Computed values

reaction Mo((CH3)3CN)2Cl2* + B* → Mo((CH3)3CN)2Cl* + BCl* on Mo(110) precovered with 24.0 B per nm², 1.75 nm² surface supercell; harmonic transition-state theory on rev-vdW-DF2 (remark: this method missed its lab check on clean surfaces' barriers; an adsorbed state may be short-lived; the barrier may be far too high, as the path may not begin at the reactant's lowest pose; the search may have missed a lower arrangement of the layer; may be too fast, as any rise to the separated fragments isn't counted); log10 of the forward rate constant in s⁻¹ (200 °C, per site at unit coverages) -16.1; log10 of the forward rate constant in s⁻¹ (300 °C, per site at unit coverages) -10.4; log10 of the forward rate constant in s⁻¹ (400 °C, per site at unit coverages) -6.5
the reaction Cu(hfac)2* + H* → Cu(hfac)* + Hhfac* on Al/Cu-terminated η2-CuAl(001) (axes b < c < a), Hhfac: hexafluoroacetylacetone (enol), hfac: hexafluoroacetylacetonate; harmonic transition-state theory on r²SCAN+rVV10//rev-vdW-DF2 (remark: the same calculation in rev-vdW-DF2 missed its lab check on barriers); log10 of the forward rate constant in s⁻¹ (200 °C, per site at unit coverages) -3.8; log10 of the forward rate constant in s⁻¹ (300 °C, per site at unit coverages) -0.8; log10 of the forward rate constant in s⁻¹ (400 °C, per site at unit coverages) 1.4; log10 of the backward rate constant in s⁻¹ (300 °C, per site at unit coverages) -9.0